At the SCAN0 level, normal spinel Mg2SnO4 shows a theoretical band gap of 4.82 eV.

At the HSE03 level, WMo3Se3Te5 in P3m1, #156 shows a theoretical band gap of 0.42 eV.

At the vdW-DF-cx level, Zr4RhCo in I422 shows a theoretical band gap of 0.00 eV.

According to evGW0@PBEsol, AsS2 in C2/m, #12 has a theoretical band gap of 1.46 eV.